Simulation summary

According to transition-state theory on r2SCAN+rVV10, MoO2Cl2 adsorbed on a full inhibitor layer of (dimethylamino)trimethylsilane (bound by SiMe3(NMe2) → SiC5H14N* + ½ H2; 1.8 per nm²) on pristine Pt(111) (1.67 nm² cell) (remark: not checked against measurements; with estimated vibrations) has an Arrhenius activation energy for molecular desorption (400 °C) of 0.50 eV, a log10 A (s⁻¹), molecular desorption, 400 °C of 16.4, a lg(k_des/s⁻¹), molecular desorption, T = 250 °C of 11.6 and a lg(k_des/s⁻¹), molecular desorption, T = 400 °C of 12.7.

At the transition-state theory on rev-vdW-DF2//r2SCAN+rVV10 level, tricarbonyl(2,3-dimethylbutadiene)ruthenium adsorbed on a-Al2O3 with an OH site density of 7.2 sites/nm² (1.11 nm² cell) (remark: not checked against measurements; one patch of a glass that a learned potential made; the slab has a lower form) shows an Arrhenius activation energy for molecular desorption (250 °C) of 0.74 eV, a lg(k_des/s⁻¹), molecular desorption, T = 150 °C of 9.4, a lg(k_des/s⁻¹), molecular desorption, T = 250 °C of 11.1, a lg(k_des/s⁻¹), molecular desorption, T = 350 °C of 12.2 and a lg(k_des/s⁻¹), molecular desorption, T = 450 °C of 13.0.

According to transition-state theory on rev-vdW-DF2//r2SCAN+rVV10, tetrakis(dimethylamido)titanium adsorbed on a full inhibitor layer of aniline (bound by aniline → C6H6N* + ½ H2; 1.9 per nm²) on pristine Ru(0001) (1.57 nm² cell) (remark: not checked against measurements; with estimated vibrations) has an Arrhenius activation energy for molecular desorption (250 °C) of 0.70 eV, a lg(k_des/s⁻¹), molecular desorption, T = 150 °C of 10.5 and a lg(k_des/s⁻¹), molecular desorption, T = 250 °C of 12.1.

According to transition-state theory on optB88-vdW//r2SCAN+rVV10, tricarbonyl(trimethylenemethane)ruthenium adsorbed on a full inhibitor layer of butyltrihydroxysilane (bound by Si(nBu)(OH)3 + NH2* → SiC4H11O3* + NH3; 3.4 per nm²), less one molecule per cell, on a-Si3N4 slab terminated by NH2 (4.3 nm⁻²) and NH (4.3 nm⁻²) (1.16 nm² cell) (remark: not checked against measurements; one patch of a glass that a learned potential made; the reference layer relaxed to a lower form; the slab has a lower form; with estimated vibrations) has an Arrhenius activation energy for molecular desorption (250 °C) of 0.84 eV, a lg(k_des/s⁻¹), molecular desorption, T = 150 °C of 7.6, a lg(k_des/s⁻¹), molecular desorption, T = 250 °C of 9.5 and a lg(k_des/s⁻¹), molecular desorption, T = 350 °C of 10.8.

According to transition-state theory on rev-vdW-DF2//r2SCAN+rVV10, TiCl4 adsorbed on Cu2O(100) with 5.6 bridging OH per nm² (a model of copper's native oxide) (1.43 nm² cell) (remark: not checked against measurements; includes a rearrangement of the surface) has an Arrhenius activation energy for molecular desorption (250 °C) of 0.84 eV, a lg(k_des/s⁻¹), molecular desorption, T = 150 °C of 6.5, a lg(k_des/s⁻¹), molecular desorption, T = 250 °C of 8.4, a lg(k_des/s⁻¹), molecular desorption, T = 350 °C of 9.7 and a lg(k_des/s⁻¹), molecular desorption, T = 450 °C of 10.6.

At the transition-state theory on r2SCAN+rVV10 level, tricarbonyl(cycloheptatriene)molybdenum adsorbed on pristine Mo(110) (1.12 nm² cell) (remark: the adsorbed molecule has a nearly broken bond) shows an Arrhenius activation energy for molecular desorption (250 °C) of 6.10 eV, a log10 A (s⁻¹), molecular desorption, 250 °C of 20.7, a lg(k_des/s⁻¹), molecular desorption, T = 150 °C of -52.1, a lg(k_des/s⁻¹), molecular desorption, T = 250 °C of -38.1, a lg(k_des/s⁻¹), molecular desorption, T = 350 °C of -28.7 and a lg(k_des/s⁻¹), molecular desorption, T = 450 °C of -21.9.

At the transition-state theory on rev-vdW-DF2//r2SCAN+rVV10 level, bis(cyclopentadienyl)ruthenium adsorbed on bare C54-TiSi2(001) (1.57 nm² cell) (remark: not checked against measurements; includes a rearrangement of the surface; the adsorbed molecule has a nearly broken bond; the slab has a lower form) shows an Arrhenius activation energy for molecular desorption (250 °C) of 2.06 eV, a lg(k_des/s⁻¹), molecular desorption, T = 150 °C of -7.8, a lg(k_des/s⁻¹), molecular desorption, T = 250 °C of -3.0, a lg(k_des/s⁻¹), molecular desorption, T = 350 °C of 0.1 and a lg(k_des/s⁻¹), molecular desorption, T = 450 °C of 2.4.

According to transition-state theory on optB88-vdW//r2SCAN+rVV10, dichlorobis(cyclopentadienyl)hafnium adsorbed on a full inhibitor layer of aniline (bound by aniline → C6H6N* + ½ H2; 2.0 per nm²) on pristine W(110) (1.48 nm² cell) (remark: not checked against measurements; with estimated vibrations) has an Arrhenius activation energy for molecular desorption (250 °C) of 1.13 eV, a lg(k_des/s⁻¹), molecular desorption, T = 150 °C of 5.2, a lg(k_des/s⁻¹), molecular desorption, T = 250 °C of 7.8 and a lg(k_des/s⁻¹), molecular desorption, T = 350 °C of 9.6.

According to transition-state theory on r2SCAN+rVV10, (cyclopentadienyl)indium adsorbed on a full inhibitor layer of (dimethylamino)trimethylsilane (bound by SiMe3(NMe2) + H* → SiC3H9* + C2H7N; 2.8 per nm²) on a-SiO2 with an OH site density of 4.1 sites/nm² (1.45 nm² cell) (remark: not checked against measurements; one patch of a glass that a learned potential made; the slab has a lower form; with estimated vibrations) has an Arrhenius activation energy for molecular desorption (250 °C) of 0.32 eV, a log10 A (s⁻¹), molecular desorption, 250 °C of 16.1, a lg(k_des/s⁻¹), molecular desorption, T = 150 °C of 12.2 and a lg(k_des/s⁻¹), molecular desorption, T = 250 °C of 13.0.

At the transition-state theory on r2SCAN+rVV10 level, bis(ethylcyclopentadienyl)ruthenium adsorbed on clean TiN(100) surface (1.16 nm² cell) (remark: not checked against measurements; its electronic state is in doubt) shows an Arrhenius activation energy for molecular desorption (250 °C) of 1.01 eV, a log10 A (s⁻¹), molecular desorption, 250 °C of 17.9, a lg(k_des/s⁻¹), molecular desorption, T = 150 °C of 5.9, a lg(k_des/s⁻¹), molecular desorption, T = 250 °C of 8.2, a lg(k_des/s⁻¹), molecular desorption, T = 350 °C of 9.8 and a lg(k_des/s⁻¹), molecular desorption, T = 450 °C of 10.9.

At the transition-state theory on HSE06-D3(BJ)//r2SCAN+rVV10 level, butanethiol adsorbed on chlorinated m-HfO2(-111) (2.3 terminal Cl/nm², 6.9 bridging Cl/nm²) (1.31 nm² cell) (remark: not checked against measurements; includes the strain of a crowded layer) shows an Arrhenius activation energy for molecular desorption (250 °C) of 0.54 eV, a lg(k_des/s⁻¹), molecular desorption, T = 150 °C of 10.5, a lg(k_des/s⁻¹), molecular desorption, T = 250 °C of 11.7, a lg(k_des/s⁻¹), molecular desorption, T = 350 °C of 12.5 and a lg(k_des/s⁻¹), molecular desorption, T = 450 °C of 13.1.

At the transition-state theory on rev-vdW-DF2//r2SCAN+rVV10 level, ethanol adsorbed on a-WO3 surface (4.1 OH nm⁻²) representing the native oxide of tungsten (1.46 nm² cell) (remark: not checked against measurements; one patch of a glass that a learned potential made) shows an Arrhenius activation energy for molecular desorption (250 °C) of 0.78 eV, a lg(k_des/s⁻¹), molecular desorption, T = 150 °C of 8.6, a lg(k_des/s⁻¹), molecular desorption, T = 250 °C of 10.4, a lg(k_des/s⁻¹), molecular desorption, T = 350 °C of 11.6 and a lg(k_des/s⁻¹), molecular desorption, T = 450 °C of 12.4.

At the transition-state theory on HSE06-D3(BJ)//r2SCAN+rVV10 level, bis(ethylcyclopentadienyl)ruthenium adsorbed on a full inhibitor layer of butanal (bound by butanal + H* → C4H9O*; 3.0 per nm²) on hydroxylated m-ZrO2(-111) slab carrying 4.5 bridging OH per nm² (1.33 nm² cell) (remark: not checked against measurements; with estimated vibrations) shows an Arrhenius activation energy for molecular desorption (250 °C) of 0.64 eV, a lg(k_des/s⁻¹), molecular desorption, T = 150 °C of 10.6, a lg(k_des/s⁻¹), molecular desorption, T = 250 °C of 12.1 and a lg(k_des/s⁻¹), molecular desorption, T = 350 °C of 13.0.

According to transition-state theory on optB88-vdW//r2SCAN+rVV10, bis(ethylcyclopentadienyl)ruthenium adsorbed on a full inhibitor layer of aniline (bound by aniline → C6H6N* + ½ H2; 3.4 per nm²), less one molecule per cell, on bare WC(0001), ending in W (0.88 nm² cell) (remark: not checked against measurements; crowded by its periodic images; with estimated vibrations) has an Arrhenius activation energy for molecular desorption (250 °C) of 1.42 eV, a lg(k_des/s⁻¹), molecular desorption, T = 150 °C of 1.3, a lg(k_des/s⁻¹), molecular desorption, T = 250 °C of 4.5 and a lg(k_des/s⁻¹), molecular desorption, T = 350 °C of 6.7.

At the transition-state theory on r2SCAN+rVV10 level, tetrakis(dimethylamido)hafnium adsorbed on a full inhibitor layer of CF3COOH (bound by CF3COOH → C2O2F3* + ½ H2; 6.1 per nm²) on pristine Cu(111) (1.48 nm² cell) (remark: not checked against measurements; the adsorbed precursor is ionized, so this holds only at about one per cell; with estimated vibrations) shows an Arrhenius activation energy for molecular desorption (250 °C) of 0.89 eV, a log10 A (s⁻¹), molecular desorption, 250 °C of 19.1, a lg(k_des/s⁻¹), molecular desorption, T = 150 °C of 8.4, a lg(k_des/s⁻¹), molecular desorption, T = 250 °C of 10.5 and a lg(k_des/s⁻¹), molecular desorption, T = 350 °C of 11.9.

According to transition-state theory on HSE06-D3(BJ)//r2SCAN+rVV10, bis(dimethylamino)dimethylsilane adsorbed on AlN(0001), with NH2 on three in four of the top Al atoms and NH3 on the rest (1.00 nm² cell) (remark: not checked against measurements; the polar slab has an unscreened field) has an Arrhenius activation energy for molecular desorption (250 °C) of 0.49 eV, a lg(k_des/s⁻¹), molecular desorption, T = 150 °C of 11.8 and a lg(k_des/s⁻¹), molecular desorption, T = 250 °C of 13.0.

According to transition-state theory on ωB97M-V//r2SCAN+rVV10, TiCl4 adsorbed on a full inhibitor layer of butanethiol (bound by BuSH + OH* → C4H9S* + H2O; 2.7 per nm²) on a-TiO2 with an OH site density of 4.1 sites/nm² (1.46 nm² cell) (remark: not checked against measurements; one patch of a glass that a learned potential made; with estimated vibrations) has an Arrhenius activation energy for molecular desorption (250 °C) of 1.71 eV, a lg(k_des/s⁻¹), molecular desorption, T = 150 °C of -3.3, a lg(k_des/s⁻¹), molecular desorption, T = 250 °C of 0.6 and a lg(k_des/s⁻¹), molecular desorption, T = 350 °C of 3.3.